Calculated properties

* Cu₉NiPt₂ (#65): PET-OMat-S (machine-learned potential) (remark: without LO-TO splitting) highest-frequency Γ mode without LO–TO splitting 236 1/cm
* InAu₂Fe (#47), ε_[100] = -1.5%, uniaxial: PBEsol a-axis length 3.932 Å, unit-cell parameter b 4.080 Å, cell length c 4.119 Å, mass density 14.19 g/cm³, average nearest-neighbor distance 2.833 Å, shortest bond length from Au to its first coordination sphere 2.833 Å